compound; symmetry; method; ΔEf [eV atom⁻¹]
Be3CdS7Zn3; R3m; r2SCAN meta-GGA; -1.0